Simulation summary

Compound	Symmetry	Functional	Calculated lowest direct bandgap [eV]
CdZnO$_2$	P3m1	HSEsol	1.367